Computed values

formula	system	method	remark	result
gaseous CuH(dmap)⁻	singlet, anion of: (1-dimethylamino-2-propoxo)hydridocopper	ωB97X-D3(BJ)	-	Cu Hirshfeld charge 0.00 e; charge from Hirshfeld population analysis on the lone H bound to the central Cu -0.34 e; Hirshfeld charge on the 1-dimethylamino-2-propoxo ligand -0.66 e
(001) SnF4	reaction Sn* + 4 F* + HI(g) → Sn vacancy + SnF3I(g) + HF(g) at a top Sn atom (originally bonded to 6 F), 1.65 nm^2 surface supercell	RPBE//r2SCAN+rVV10	r2SCAN+rVV10 missed its lab check on which materials etch	overall reaction energy per removed atom 0.74 eV
In-Ga-Zn oxide (amorphous, 1:2:1 metal atomic ratio)	Ga atom (neighbours O at 1.83, 1.86 and 1.87 Å; nearest metal Zn at 2.91 Å; 1.9 Å from the defect) with the most spin in its sphere at an O vacancy (charge +1; the missing O was bonded to 2 Ga and 1 Zn; nearest metals Zn at 1.8 Å, Ga at 1.9 Å, Ga at 2.3 Å, Ga at 2.9 Å and Ga at 3.6 Å)	HSE06 on r2SCAN geometries	a learned potential made the glass; this form is never the stable one in HSE06	spin-up minus spin-down s-electron count in the atomic PAW sphere 0.105 electrons; on-site p spin magnetisation within the PAW radius 0.114 electrons; d-orbital spin population in the atom's PAW sphere 0.010 electrons
bare Rh(111)	S atom (in OS; bonded to O, and to 3 Rh of the surface) of reacted SOCl2 (split into OS (on Rh) and 2 × Cl (on Rh)), coverage 1.01 per nm²	r2SCAN+rVV10	other products may be lower	bond distance R(S–O) 1.46 Å; S–Rh bond length to the surface 2.19 Å; vertical distance above the highest heavy atom of the adsorbate-free surface 1.6 Å